Relaxed structures from a DFT study of La in place of Zr paired with a vacancy of O at the 180° domain wall on (100) in polar orthorhombic (Pca21) ZrO2

They can include metastable forms and reference structures, such as a clean host or a free molecule. Learned potentials proposed many of the starting structures, and made any amorphous part.

The defect with the wall at one place (LaO127Zr63, charge +1), relaxed in r2SCAN+rVV10:
191
Lattice="5.0826 5.0604 0 -5.0826 5.0604 0 -0.0706 -0.079 42.0612" pbc="T T T"
Zr 0.074 4.955 0.178
Zr 0.074 10.015 0.178
O -2.809 5.815 0.613
O 2.274 5.815 0.612
O -1.261 3.432 1.273
O -1.261 8.493 1.273
O 1.28 3.617 1.377
O 1.28 8.677 1.377
O -0.476 0.781 1.97
O -0.476 5.842 1.97
Zr -2.445 4.922 2.465
Zr 2.638 4.922 2.465
Zr 0.053 2.576 2.793
Zr 0.053 7.637 2.793
O -3.113 6.671 3.268
O 1.97 6.671 3.267
O -1.194 3.96 3.876
O 3.889 3.96 3.876
O -3.74 3.941 4.016
O 1.343 3.941 4.016
O -0.608 1.589 4.564
O -0.608 6.649 4.564
Zr -2.472 2.572 5.081
Zr -2.472 7.633 5.081
Zr 0.07 4.923 5.414
Zr 0.07 9.983 5.414
O -3.154 5.912 5.931
O 1.928 5.912 5.93
O -1.197 3.547 6.484
O -1.197 8.608 6.484
O 1.344 3.551 6.652
O 1.344 8.611 6.652
O -0.617 0.853 7.196
O -0.617 5.913 7.196
Zr -2.471 4.926 7.71
Zr 2.611 4.926 7.71
Zr 0.068 2.572 8.039
Zr 0.068 7.632 8.039
O -3.16 6.642 8.572
O 1.923 6.642 8.572
O -1.198 3.944 9.112
O 3.885 3.944 9.112
O -3.739 3.949 9.282
O 1.343 3.949 9.282
O -0.616 1.583 9.835
O -0.615 6.644 9.835
Zr -2.474 2.57 10.337
Zr -2.474 7.631 10.337
Zr 0.07 4.924 10.667
Zr 0.07 9.984 10.667
O -3.153 5.909 11.204
O 1.93 5.909 11.204
O -1.199 3.555 11.746
O -1.199 8.615 11.746
O 1.342 3.542 11.903
O 1.342 8.602 11.903
O -0.598 0.841 12.491
O -0.598 5.902 12.491
Zr -2.475 4.923 12.963
Zr 2.608 4.923 12.963
Zr 0.074 2.577 13.292
Zr 0.074 7.638 13.293
O -3.116 6.676 13.811
O 1.966 6.676 13.811
O -1.213 3.924 14.387
O 3.87 3.924 14.387
O -3.756 3.981 14.503
O 1.327 3.981 14.502
O -0.494 1.637 15.175
O -0.494 6.697 15.176
Zr -2.483 2.56 15.579
Zr -2.483 7.62 15.579
Zr 0.087 4.905 15.901
Zr 0.086 9.966 15.902
O -2.826 5.765 16.333
O 2.257 5.763 16.331
O 1.244 3.334 17.07
O -1.298 3.659 17.078
O 1.243 8.394 17.069
O -1.299 8.718 17.079
O 0.234 0.701 17.821
O 0.237 5.76 17.822
Zr -2.695 4.899 18.193
Zr 2.386 4.902 18.193
Zr -0.114 2.558 18.516
Zr -0.114 7.614 18.514
O -2.103 6.683 18.989
O 2.979 6.689 18.984
O -3.924 3.964 19.632
O 1.158 3.968 19.636
O -1.383 3.93 19.768
O 3.697 3.921 19.766
O 0.521 1.607 20.347
O 0.517 6.671 20.355
Zr 2.411 2.569 20.801
Zr 2.414 7.626 20.804
Zr -0.12 4.918 21.139
Zr -0.121 9.967 21.125
O -1.986 5.916 21.695
O 3.09 5.896 21.672
O 1.15 3.554 22.226
O 1.147 8.607 22.226
O -1.397 3.538 22.388
O -1.388 8.589 22.413
O 0.571 0.844 22.952
O 0.555 5.909 23.008
Zr -2.676 4.917 23.418
Zr 2.428 4.927 23.437
Zr -0.11 2.556 23.736
Zr -0.13 7.643 23.789
O 3.141 6.613 24.338
O -1.936 6.59 24.432
O -3.956 3.93 24.821
O 1.146 3.928 24.831
O -1.422 3.927 24.965
O 3.667 3.95 25.017
O 0.596 1.646 25.613
O 0.584 6.647 25.782
Zr -2.643 2.563 26.096
Zr 2.437 2.612 26.108
Zr -0.214 4.855 26.263
Zr 4.938 4.981 26.391
O 3.075 5.958 27.013
O -1.745 6.041 27.122
O 1.213 8.773 27.388
O -1.377 3.565 27.621
O 1.126 3.901 27.559
O -1.404 8.67 27.569
O 0.51 0.921 28.196
Zr 2.631 4.839 28.848
Zr -2.738 4.906 28.782
La -0.071 7.381 28.944
Zr -0.122 2.638 29.103
O 2.951 6.711 29.535
O -2.245 6.657 29.634
O 1.162 4.042 30.12
O -3.901 4.029 30.226
O 3.719 3.918 30.324
O -1.368 3.989 30.286
O 0.411 1.675 30.889
O 0.602 6.599 30.973
Zr -2.652 2.589 31.436
Zr 2.397 2.557 31.437
Zr -0.115 4.915 31.792
Zr -0.103 9.987 31.764
O -1.989 5.914 32.25
O 3.096 5.906 32.237
O 1.148 3.542 32.805
O 1.154 8.592 32.823
O -1.396 3.552 32.971
O -1.387 8.617 32.954
O 0.579 0.858 33.498
O 0.546 5.886 33.556
Zr -2.658 4.919 34.07
Zr 2.428 4.924 34.055
Zr -0.12 2.565 34.394
Zr -0.122 7.627 34.387
O -1.983 6.649 34.88
O 3.107 6.645 34.88
O -3.937 3.949 35.437
O 1.149 3.942 35.433
O -1.393 3.944 35.597
O 3.69 3.947 35.591
O 0.559 1.579 36.144
O 0.558 6.65 36.158
Zr -2.663 2.572 36.685
Zr 2.422 2.575 36.681
Zr -0.119 4.925 37.014
Zr -0.12 9.981 37.016
O -1.989 5.902 37.508
O 3.094 5.902 37.509
O 1.147 3.551 38.064
O 1.148 8.612 38.068
O -1.398 3.536 38.203
O -1.398 8.596 38.201
O 0.517 0.825 38.806
O 0.516 5.883 38.81
Zr -2.644 4.918 39.301
Zr 2.437 4.917 39.302
Zr -0.15 2.573 39.628
Zr -0.15 7.632 39.629
O -2.124 6.718 40.102
O 2.957 6.717 40.102
O -3.87 3.875 40.703
O 1.212 3.874 40.702
O -1.329 4.066 40.803
O 3.754 4.066 40.802
O 0.202 1.677 41.462
O 0.203 6.738 41.463
Zr -2.665 2.538 41.915
Zr 2.418 2.538 41.916

The defect with the wall at one place (LaO127Zr63, charge +1), relaxed in r2SCAN+rVV10:
191
Lattice="5.0826 5.0604 0 -5.0826 5.0604 0 -0.0706 -0.079 42.0612" pbc="T T T"
Zr 0.09 4.95 0.128
Zr 0.09 10.01 0.129
O -2.773 5.811 0.599
O 2.306 5.812 0.601
O -1.248 3.42 1.256
O -1.248 8.48 1.256
O 1.294 3.612 1.361
O 1.294 8.672 1.363
O -0.45 0.769 1.959
O -0.45 5.827 1.962
Zr -2.423 4.914 2.418
Zr 2.658 4.913 2.417
Zr 0.068 2.57 2.746
Zr 0.068 7.626 2.744
O -3.096 6.66 3.258
O 1.987 6.657 3.264
O -1.178 3.946 3.856
O 3.904 3.942 3.852
O -3.723 3.934 4.003
O 1.357 3.943 4.005
O -0.595 1.575 4.555
O -0.591 6.639 4.564
Zr -2.456 2.562 5.033
Zr -2.459 7.62 5.035
Zr 0.083 4.915 5.375
Zr 0.084 9.964 5.361
O -3.146 5.903 5.925
O 1.93 5.923 5.948
O -1.186 3.552 6.454
O -1.184 8.605 6.453
O 1.36 3.534 6.624
O 1.351 8.585 6.649
O -0.619 0.846 7.18
O -0.602 5.91 7.239
Zr -2.467 4.923 7.673
Zr 2.637 4.912 7.654
Zr 0.072 2.551 7.971
Zr 0.093 7.637 8.023
O -3.186 6.604 8.58
O 1.892 6.581 8.673
O -1.183 3.921 9.064
O 3.92 3.923 9.053
O 1.385 3.921 9.203
O -3.704 3.944 9.254
O -0.639 1.636 9.846
O -0.626 6.64 10.016
Zr -2.475 2.606 10.345
Zr -2.477 7.616 10.333
Zr 0.178 4.85 10.5
Zr -4.975 4.975 10.627
O -3.115 5.953 11.252
O 1.705 6.036 11.361
O -1.249 8.768 11.624
O -1.164 3.895 11.794
O 1.366 8.663 11.807
O 1.34 3.559 11.86
O -0.551 0.918 12.431
Zr 2.7 4.9 13.021
Zr -2.667 4.832 13.087
La 0.033 7.375 13.182
Zr 0.086 2.631 13.342
O -2.988 6.703 13.775
O 2.204 6.648 13.875
O -1.198 4.035 14.357
O 1.332 3.98 14.529
O 3.864 4.022 14.464
O -3.755 3.912 14.565
O -0.451 1.667 15.126
O -0.638 6.593 15.213
Zr -2.435 2.549 15.678
Zr -2.468 7.643 15.678
Zr 0.077 4.908 16.032
Zr 0.066 9.98 16.005
O -3.135 5.901 16.48
O 1.949 5.909 16.494
O -1.184 3.534 17.045
O -1.191 8.585 17.063
O 1.36 3.546 17.218
O 1.35 8.611 17.2
O -0.62 0.852 17.736
O -0.589 5.88 17.794
Zr -2.464 4.917 18.299
Zr 2.621 4.912 18.315
Zr 0.081 2.557 18.636
Zr 0.083 7.618 18.629
O -3.151 6.633 19.127
O 1.939 6.637 19.128
O -1.187 3.933 19.675
O 3.9 3.941 19.679
O -3.726 3.934 19.844
O 1.356 3.931 19.85
O -0.608 1.565 20.377
O -0.607 6.636 20.391
Zr -2.461 2.564 20.931
Zr -2.459 7.622 20.935
Zr -5 4.915 21.259
Zr 0.081 4.92 21.257
O -3.146 5.902 21.761
O 1.937 5.902 21.76
O -1.182 3.54 22.304
O -1.183 8.6 22.308
O 1.358 3.542 22.477
O 1.358 8.601 22.476
O -0.602 0.846 23.018
O -0.602 5.904 23.022
Zr -2.459 4.914 23.557
Zr 2.623 4.915 23.556
Zr 0.087 2.561 23.884
Zr 0.087 7.621 23.886
O -3.135 6.639 24.388
O 1.947 6.64 24.388
O -1.181 3.935 24.937
O 3.902 3.936 24.938
O -3.724 3.941 25.096
O 1.359 3.941 25.097
O -0.581 1.583 25.673
O -0.581 6.644 25.674
Zr -2.457 2.565 26.18
Zr -2.457 7.625 26.18
Zr -4.99 4.912 26.508
Zr 0.093 4.912 26.508
O -3.096 5.87 26.994
O 1.987 5.869 26.994
O -1.193 3.561 27.573
O -1.193 8.621 27.573
O 1.346 3.51 27.695
O 1.346 8.571 27.695
O -0.474 0.791 28.358
O -0.474 5.852 28.358
Zr -2.463 4.926 28.794
Zr 2.619 4.926 28.794
Zr 0.112 2.581 29.115
Zr 0.112 7.641 29.115
O -2.812 6.782 29.515
O 2.271 6.782 29.515
O -1.28 3.824 30.259
O 3.803 3.824 30.26
O -3.821 4.149 30.261
O 1.262 4.149 30.261
O 0.251 1.722 31.006
O 0.252 6.782 31.006
Zr -2.671 2.581 31.406
Zr 2.411 2.581 31.406
Zr -0.096 4.926 31.726
Zr -0.096 9.986 31.726
O -2.087 5.85 32.161
O 2.995 5.85 32.161
O 1.177 3.51 32.827
O 1.177 8.57 32.827
O -1.366 3.559 32.943
O -1.366 8.619 32.944
O 0.532 0.808 33.53
O 0.532 5.868 33.53
Zr -2.652 4.911 34.01
Zr 2.431 4.911 34.01
Zr -0.105 2.566 34.341
Zr -0.105 7.626 34.341
O -1.986 6.649 34.843
O 3.097 6.649 34.843
O -3.918 3.94 35.426
O 1.165 3.94 35.426
O -1.378 3.941 35.573
O 3.705 3.942 35.573
O 0.564 1.584 36.144
O 0.563 6.645 36.144
Zr -2.648 2.564 36.63
Zr 2.434 2.563 36.63
Zr -0.101 4.911 36.965
Zr -0.101 9.972 36.965
O -1.976 5.894 37.49
O 3.107 5.894 37.491
O 1.167 3.543 38.051
O 1.167 8.604 38.051
O -1.381 3.523 38.181
O -1.381 8.583 38.181
O 0.533 0.811 38.799
O 0.534 5.872 38.799
Zr -2.628 4.91 39.25
Zr 2.455 4.91 39.25
Zr -0.128 2.564 39.58
Zr -0.128 7.625 39.58
O -2.099 6.704 40.089
O 2.984 6.704 40.091
O -3.855 3.871 40.685
O 1.228 3.872 40.685
O -1.315 4.053 40.785
O 3.767 4.054 40.786
O 0.238 1.673 41.449
O 0.235 6.734 41.45
Zr -2.648 2.534 41.866
Zr 2.434 2.533 41.866

The defect with the wall at one place (LaO127Zr63, charge +1), relaxed in r2SCAN+rVV10:
191
Lattice="5.0826 5.0604 0 -5.0826 5.0604 0 -0.0706 -0.079 42.0612" pbc="T T T"
Zr 0.075 4.954 0.166
Zr 0.075 10.014 0.166
O -2.796 5.816 0.613
O 2.286 5.816 0.612
O -1.259 3.43 1.272
O -1.259 8.49 1.272
O 1.282 3.618 1.375
O 1.282 8.679 1.375
O -0.467 0.779 1.972
O -0.467 5.839 1.972
Zr -2.439 4.922 2.453
Zr 2.643 4.922 2.453
Zr 0.057 2.577 2.781
Zr 0.056 7.637 2.781
O -3.107 6.671 3.269
O 1.976 6.671 3.268
O -1.19 3.959 3.874
O 3.893 3.959 3.874
O -3.736 3.943 4.014
O 1.347 3.943 4.014
O -0.602 1.591 4.566
O -0.602 6.651 4.566
Zr -2.468 2.573 5.068
Zr -2.468 7.634 5.068
Zr 0.074 4.923 5.402
Zr 0.074 9.983 5.401
O -3.15 5.914 5.931
O 1.932 5.914 5.931
O -1.194 3.55 6.482
O -1.193 8.611 6.482
O 1.349 3.55 6.649
O 1.349 8.611 6.649
O -0.612 0.853 7.197
O -0.612 5.914 7.197
Zr -2.468 4.928 7.696
Zr 2.615 4.928 7.696
Zr 0.071 2.574 8.025
Zr 0.071 7.635 8.025
O -3.155 6.644 8.572
O 1.927 6.644 8.572
O -1.194 3.945 9.109
O 3.889 3.946 9.11
O -3.735 3.954 9.277
O 1.347 3.953 9.276
O -0.611 1.588 9.836
O -0.61 6.648 9.835
Zr -2.47 2.573 10.322
Zr -2.47 7.633 10.322
Zr 0.073 4.924 10.651
Zr 0.074 9.986 10.653
O -3.147 5.911 11.202
O 1.934 5.912 11.201
O -1.196 3.559 11.742
O -1.196 8.62 11.743
O 1.345 3.542 11.895
O 1.346 8.603 11.896
O -0.593 0.844 12.49
O -0.592 5.904 12.488
Zr -2.469 4.927 12.948
Zr 2.61 4.929 12.945
Zr 0.076 2.584 13.279
Zr 0.079 7.64 13.275
O -3.111 6.681 13.806
O 1.973 6.684 13.804
O -1.207 3.927 14.384
O 3.874 3.926 14.384
O -3.752 3.989 14.495
O 1.327 3.99 14.492
O -0.489 1.636 15.178
O -0.485 6.7 15.174
Zr -2.479 2.562 15.564
Zr -2.48 7.627 15.558
Zr 0.095 4.915 15.896
Zr 0.081 9.956 15.881
O -2.824 5.781 16.334
O 2.261 5.759 16.32
O 1.247 3.332 17.051
O -1.294 3.675 17.062
O 1.245 8.393 17.055
O -1.289 8.699 17.084
O 0.243 0.691 17.82
O 0.26 5.775 17.859
Zr -2.72 4.902 18.171
Zr 2.393 4.907 18.185
Zr -0.109 2.546 18.474
Zr -0.115 7.635 18.534
O 2.988 6.678 18.978
O -2.069 6.644 19.083
O -3.946 3.959 19.599
O 1.158 3.952 19.597
O -1.413 3.911 19.69
O 3.679 3.934 19.739
O 0.527 1.683 20.37
O 0.532 6.672 20.527
Zr 2.418 2.617 20.834
Zr 2.428 7.624 20.824
Zr -0.218 4.847 20.993
Zr 4.937 4.969 21.124
O 3.047 5.942 21.713
O -1.795 6.023 21.813
O 1.209 8.757 22.135
O 1.119 3.893 22.302
O -1.409 8.662 22.293
O -1.38 3.564 22.352
O 0.483 0.901 22.936
Zr -2.745 4.897 23.513
Zr 2.629 4.833 23.575
La -0.074 7.372 23.673
Zr -0.124 2.634 23.834
O 2.941 6.707 24.257
O -2.254 6.655 24.352
O 1.161 4.039 24.855
O -3.904 4.021 24.96
O -1.371 3.982 25.017
O 3.717 3.911 25.054
O 0.408 1.671 25.619
O 0.595 6.595 25.704
Zr -2.656 2.583 26.167
Zr 2.394 2.552 26.167
Zr -0.115 4.908 26.523
Zr -0.106 9.981 26.496
O -1.991 5.909 26.979
O 3.094 5.901 26.967
O 1.147 3.534 27.537
O 1.153 8.585 27.554
O -1.398 3.548 27.707
O -1.389 8.613 27.69
O 0.58 0.852 28.227
O 0.549 5.881 28.284
Zr -2.66 4.914 28.803
Zr 2.426 4.918 28.79
Zr -0.119 2.558 29.127
Zr -0.12 7.62 29.12
O -1.976 6.638 29.617
O 3.113 6.634 29.617
O -3.937 3.944 30.168
O 1.149 3.936 30.166
O -1.394 3.932 30.34
O 3.689 3.935 30.335
O 0.572 1.567 30.866
O 0.571 6.639 30.879
Zr -2.661 2.564 31.425
Zr 2.424 2.567 31.421
Zr -0.118 4.922 31.747
Zr -0.12 9.978 31.749
O -1.971 5.907 32.251
O 3.112 5.907 32.252
O 1.145 3.543 32.794
O 1.146 8.604 32.797
O -1.395 3.546 32.969
O -1.395 8.606 32.968
O 0.572 0.852 33.502
O 0.571 5.91 33.506
Zr -2.659 4.919 34.047
Zr 2.423 4.918 34.047
Zr -0.121 2.564 34.374
Zr -0.121 7.624 34.375
O -1.974 6.638 34.883
O 3.109 6.637 34.883
O -3.938 3.94 35.426
O 1.145 3.939 35.425
O -1.395 3.943 35.594
O 3.687 3.942 35.594
O 0.564 1.577 36.145
O 0.564 6.637 36.146
Zr -2.662 2.568 36.669
Zr 2.421 2.568 36.669
Zr -0.12 4.919 37.001
Zr -0.12 9.979 37.001
O -1.984 5.902 37.511
O 3.098 5.902 37.511
O 1.148 3.55 38.061
O 1.148 8.61 38.061
O -1.398 3.532 38.201
O -1.398 8.592 38.201
O 0.52 0.821 38.807
O 0.52 5.882 38.807
Zr -2.644 4.916 39.289
Zr 2.438 4.916 39.288
Zr -0.147 2.57 39.616
Zr -0.148 7.63 39.616
O -2.119 6.713 40.104
O 2.964 6.713 40.104
O -3.87 3.875 40.699
O 1.212 3.875 40.699
O -1.329 4.061 40.802
O 3.753 4.061 40.802
O 0.212 1.677 41.462
O 0.212 6.737 41.462
Zr -2.663 2.539 41.903
Zr 2.42 2.539 41.903

The defect with the wall at one place (LaO127Zr63, charge +1), relaxed in r2SCAN+rVV10:
191
Lattice="5.0826 5.0604 0 -5.0826 5.0604 0 -0.0706 -0.079 42.0612" pbc="T T T"
Zr 0.077 4.955 0.168
Zr 0.077 10.015 0.168
O -2.796 5.816 0.616
O 2.286 5.816 0.616
O -1.258 3.429 1.275
O -1.258 8.489 1.275
O 1.283 3.618 1.378
O 1.283 8.678 1.378
O -0.467 0.778 1.974
O -0.467 5.838 1.974
Zr -2.438 4.921 2.456
Zr 2.644 4.921 2.456
Zr 0.057 2.575 2.784
Zr 0.057 7.636 2.784
O -3.107 6.668 3.272
O 1.976 6.668 3.272
O -1.189 3.957 3.877
O 3.894 3.957 3.877
O -3.735 3.941 4.018
O 1.348 3.941 4.018
O -0.602 1.588 4.569
O -0.602 6.648 4.568
Zr -2.467 2.57 5.072
Zr -2.467 7.63 5.072
Zr 0.074 4.921 5.405
Zr 0.074 9.981 5.405
O -3.151 5.913 5.936
O 1.932 5.913 5.936
O -1.192 3.547 6.485
O -1.193 8.608 6.485
O 1.35 3.549 6.654
O 1.35 8.609 6.654
O -0.614 0.851 7.198
O -0.614 5.911 7.198
Zr -2.467 4.925 7.7
Zr 2.616 4.925 7.701
Zr 0.071 2.57 8.028
Zr 0.071 7.631 8.028
O -3.16 6.637 8.578
O 1.923 6.637 8.578
O -1.194 3.941 9.111
O 3.889 3.941 9.111
O -3.734 3.946 9.286
O 1.348 3.946 9.286
O -0.618 1.58 9.832
O -0.618 6.64 9.832
Zr -2.47 2.568 10.327
Zr -2.47 7.627 10.328
Zr 0.07 4.921 10.654
Zr 0.071 9.983 10.655
O -3.16 5.915 11.213
O 1.922 5.915 11.212
O -1.195 3.555 11.742
O -1.195 8.615 11.742
O 1.346 3.543 11.913
O 1.346 8.604 11.914
O -0.614 0.851 12.473
O -0.612 5.912 12.473
Zr -2.471 4.926 12.954
Zr 2.609 4.928 12.951
Zr 0.072 2.573 13.285
Zr 0.074 7.631 13.281
O -3.148 6.648 13.84
O 1.932 6.649 13.838
O -1.196 3.937 14.375
O 3.885 3.935 14.375
O -3.739 3.959 14.532
O 1.341 3.961 14.53
O -0.595 1.59 15.132
O -0.595 6.651 15.136
Zr -2.469 2.572 15.58
Zr -2.468 7.637 15.576
Zr 0.082 4.92 15.915
Zr 0.068 9.963 15.905
O -3.135 5.894 16.45
O 1.974 5.874 16.438
O -1.205 3.585 17.006
O -1.198 8.623 17.022
O 1.344 3.511 17.116
O 1.321 8.564 17.121
O -0.502 0.791 17.832
O -0.486 5.862 17.875
Zr 2.603 4.938 18.195
Zr -2.506 4.952 18.186
Zr 0.117 2.575 18.491
Zr 0.115 7.664 18.557
O -2.843 6.783 19.004
O 2.193 6.784 18.959
O -1.327 3.808 19.641
O 3.78 3.796 19.704
O -3.863 4.186 19.657
O 1.239 4.161 19.651
O 0.233 1.842 20.492
O 0.36 6.75 20.701
Zr 2.398 7.638 20.847
Zr 2.344 2.649 20.866
Zr -0.21 4.84 21.001
Zr 4.954 4.99 21.134
O 2.971 5.921 21.671
O -1.974 5.983 21.685
O 1.217 8.749 22.163
O 1.124 3.856 22.321
O -1.403 8.682 22.281
O -1.372 3.621 22.378
O 0.428 0.869 22.968
Zr -2.756 4.903 23.515
Zr 2.632 4.837 23.572
La -0.07 7.381 23.656
Zr -0.13 2.637 23.837
O 2.933 6.719 24.238
O -2.264 6.679 24.308
O 1.16 4.051 24.853
O -3.908 4.021 24.962
O -1.375 3.982 25.025
O 3.717 3.916 25.052
O 0.414 1.677 25.621
O 0.59 6.601 25.696
Zr -2.661 2.587 26.164
Zr 2.394 2.56 26.156
Zr -0.114 4.913 26.518
Zr -0.106 9.985 26.493
O -1.996 5.915 26.964
O 3.094 5.906 26.96
O 1.15 3.537 27.532
O 1.152 8.589 27.552
O -1.398 3.555 27.706
O -1.388 8.618 27.686
O 0.578 0.854 28.226
O 0.549 5.886 28.279
Zr -2.66 4.92 28.799
Zr 2.427 4.923 28.786
Zr -0.119 2.564 29.122
Zr -0.12 7.625 29.117
O -1.976 6.643 29.611
O 3.113 6.638 29.612
O -3.936 3.949 30.165
O 1.15 3.941 30.161
O -1.393 3.937 30.338
O 3.69 3.94 30.332
O 0.572 1.573 30.863
O 0.571 6.644 30.876
Zr -2.66 2.569 31.422
Zr 2.424 2.571 31.418
Zr -0.117 4.927 31.744
Zr -0.118 9.983 31.747
O -1.97 5.912 32.248
O 3.114 5.912 32.249
O 1.146 3.547 32.791
O 1.147 8.608 32.795
O -1.394 3.551 32.968
O -1.394 8.611 32.967
O 0.573 0.857 33.5
O 0.572 5.915 33.504
Zr -2.658 4.923 34.045
Zr 2.424 4.922 34.046
Zr -0.12 2.568 34.373
Zr -0.12 7.628 34.373
O -1.972 6.642 34.882
O 3.111 6.641 34.882
O -3.936 3.943 35.424
O 1.147 3.943 35.424
O -1.394 3.946 35.594
O 3.689 3.946 35.594
O 0.565 1.58 36.144
O 0.565 6.64 36.144
Zr -2.66 2.572 36.669
Zr 2.422 2.571 36.669
Zr -0.118 4.922 37.001
Zr -0.118 9.982 37.001
O -1.982 5.905 37.511
O 3.1 5.905 37.511
O 1.149 3.553 38.06
O 1.15 8.613 38.061
O -1.396 3.535 38.202
O -1.396 8.595 38.202
O 0.523 0.824 38.807
O 0.522 5.884 38.807
Zr -2.642 4.918 39.289
Zr 2.44 4.918 39.289
Zr -0.146 2.572 39.618
Zr -0.146 7.632 39.618
O -2.116 6.714 40.106
O 2.967 6.714 40.106
O -3.868 3.876 40.7
O 1.214 3.876 40.7
O -1.327 4.063 40.804
O 3.755 4.063 40.804
O 0.216 1.677 41.463
O 0.216 6.738 41.463
Zr -2.662 2.539 41.905
Zr 2.42 2.538 41.905

The defect with the wall at one place (LaO127Zr63, charge +1), relaxed in r2SCAN+rVV10:
191
Lattice="5.0826 5.0604 0 -5.0826 5.0604 0 -0.0706 -0.079 42.0612" pbc="T T T"
Zr 0.091 4.958 0.166
Zr 0.091 10.018 0.166
O -2.789 5.814 0.613
O 2.293 5.814 0.613
O -1.25 3.427 1.272
O -1.25 8.488 1.272
O 1.291 3.617 1.377
O 1.291 8.677 1.377
O -0.462 0.775 1.97
O -0.462 5.836 1.97
Zr -2.432 4.917 2.453
Zr 2.651 4.917 2.453
Zr 0.062 2.573 2.78
Zr 0.062 7.633 2.78
O -3.105 6.664 3.267
O 1.978 6.663 3.267
O -1.187 3.951 3.873
O 3.896 3.951 3.873
O -3.733 3.935 4.015
O 1.35 3.935 4.015
O -0.603 1.581 4.563
O -0.603 6.642 4.563
Zr -2.468 2.561 5.067
Zr -2.468 7.621 5.067
Zr 0.072 4.913 5.4
Zr 0.072 9.973 5.4
O -3.155 5.904 5.931
O 1.927 5.905 5.931
O -1.197 3.538 6.479
O -1.197 8.598 6.479
O 1.344 3.539 6.651
O 1.344 8.599 6.651
O -0.623 0.84 7.191
O -0.623 5.901 7.191
Zr -2.474 4.913 7.695
Zr 2.609 4.913 7.695
Zr 0.062 2.559 8.021
Zr 0.062 7.619 8.022
O -3.174 6.621 8.573
O 1.908 6.62 8.573
O -1.206 3.925 9.104
O 3.877 3.925 9.104
O -3.746 3.93 9.283
O 1.337 3.931 9.284
O -0.636 1.562 9.821
O -0.636 6.623 9.821
Zr -2.485 2.549 10.322
Zr -2.485 7.609 10.322
Zr 0.053 4.906 10.647
Zr 0.053 9.967 10.647
O -3.185 5.902 11.209
O 1.896 5.904 11.212
O -1.214 3.538 11.733
O -1.213 8.598 11.731
O 1.327 3.528 11.916
O 1.328 8.588 11.916
O -0.648 0.838 12.454
O -0.647 5.896 12.455
Zr -2.492 4.907 12.949
Zr 2.59 4.907 12.949
Zr 0.044 2.552 13.275
Zr 0.046 7.608 13.273
O -3.197 6.613 13.841
O 1.886 6.608 13.851
O -1.222 3.912 14.365
O 3.861 3.908 14.357
O -3.763 3.925 14.543
O 1.319 3.932 14.549
O -0.656 1.548 15.092
O -0.652 6.611 15.097
Zr -2.501 2.543 15.577
Zr -2.503 7.6 15.573
Zr 0.04 4.9 15.912
Zr 0.04 9.951 15.895
O -3.2 5.887 16.471
O 1.878 5.907 16.505
O -1.228 3.538 16.991
O -1.228 8.596 16.978
O 1.312 3.507 17.162
O 1.308 8.558 17.172
O -0.662 0.831 17.737
O -0.652 5.889 17.777
Zr -2.514 4.908 18.204
Zr 2.593 4.88 18.194
Zr 0.035 2.536 18.522
Zr 0.046 7.616 18.554
O -3.236 6.594 19.112
O 1.845 6.549 19.224
O -1.23 3.898 19.621
O 3.875 3.886 19.579
O -3.747 3.931 19.732
O 1.341 3.914 19.734
O -0.694 1.624 20.456
O -0.611 6.643 20.58
Zr -2.542 2.583 20.845
Zr -2.508 7.605 20.879
Zr 0.138 4.821 21.06
Zr -4.965 4.955 21.143
O -3.083 5.88 21.686
O 1.685 5.971 21.975
O 3.77 3.761 22.157
O 1.336 8.591 22.249
O 1.249 3.412 22.341
O -1.216 3.948 22.388
O -0.178 0.722 23.09
Zr -2.738 4.894 23.565
Zr 2.728 4.902 23.556
La 0.057 7.367 23.697
Zr -0.098 2.641 23.85
O -2.209 6.689 24.205
O 2.87 6.835 24.241
O 1.219 4.144 24.832
O -1.314 3.985 25.044
O -3.866 4.065 25.006
O 3.761 3.909 25.087
O 0.507 1.701 25.594
O 0.607 6.668 25.772
Zr 2.454 2.595 26.135
Zr -2.615 2.613 26.193
Zr -0.052 4.937 26.517
Zr -0.068 10.002 26.506
O -1.953 5.944 26.944
O 3.151 5.935 26.961
O 1.213 3.556 27.521
O 1.2 8.623 27.576
O -1.343 3.592 27.717
O -1.338 8.646 27.705
O 0.623 0.886 28.226
O 0.599 5.898 28.301
Zr -2.614 4.949 28.801
Zr 2.474 4.94 28.797
Zr -0.071 2.588 29.126
Zr -0.071 7.645 29.124
O -1.931 6.668 29.614
O 3.16 6.661 29.615
O -3.888 3.975 30.172
O 1.197 3.959 30.166
O -1.348 3.96 30.344
O 3.735 3.959 30.343
O 0.614 1.593 30.868
O 0.614 6.666 30.887
Zr -2.617 2.59 31.426
Zr 2.466 2.589 31.424
Zr -0.077 4.947 31.749
Zr -0.077 10.003 31.751
O -1.931 5.929 32.253
O 3.152 5.931 32.254
O 1.184 3.564 32.794
O 1.186 8.624 32.8
O -1.355 3.569 32.972
O -1.356 8.628 32.972
O 0.611 0.873 33.506
O 0.607 5.929 33.511
Zr -2.623 4.936 34.049
Zr 2.458 4.937 34.049
Zr -0.087 2.582 34.375
Zr -0.087 7.642 34.377
O -1.94 6.656 34.886
O 3.143 6.655 34.886
O -3.905 3.957 35.428
O 1.178 3.955 35.427
O -1.364 3.958 35.597
O 3.719 3.958 35.596
O 0.593 1.592 36.148
O 0.593 6.653 36.149
Zr -2.633 2.582 36.671
Zr 2.45 2.582 36.67
Zr -0.092 4.933 37.003
Zr -0.092 9.994 37.003
O -1.958 5.914 37.514
O 3.124 5.914 37.514
O 1.172 3.56 38.062
O 1.172 8.62 38.062
O -1.374 3.543 38.202
O -1.374 8.603 38.202
O 0.544 0.831 38.81
O 0.544 5.891 38.811
Zr -2.622 4.923 39.29
Zr 2.46 4.923 39.29
Zr -0.128 2.578 39.617
Zr -0.127 7.638 39.617
O -2.098 6.719 40.106
O 2.985 6.719 40.106
O -3.852 3.879 40.7
O 1.231 3.879 40.7
O -1.312 4.067 40.803
O 3.771 4.067 40.803
O 0.231 1.681 41.463
O 0.231 6.742 41.463
Zr -2.651 2.538 41.904
Zr 2.431 2.538 41.904
